* amorphous phase of LaAlO$_3$, reaction Al-O + HF → Al-F + H-O of one molecule with one Al-O bond, product, at a typical 1.77 Å Al–O bond, attacked Al bonded to 4 O, leaving O to 1 Al and 3 La at 98°, 101° and 139° to the bond: r2SCAN+rVV10 (remark: a learned potential made the glass; other bonds change too; the molecule falls apart with no barrier; the attacked bond doesn't fully break) attacked-Al Bader charge 2.49 e, atoms-in-molecules (AIM) net charge of the leaving oxygen -1.44 e, Bader effective charge of the F atom originating from the molecule -0.87 e, net Bader charge on the transferring H 0.60 e